Computed values

formula, symmetry, case, method, calculated bandgap [eV]
PoSe3, "Im-3m, #229", "(001) facet, 14.7-Å-thick slab", HSE12s, 0.00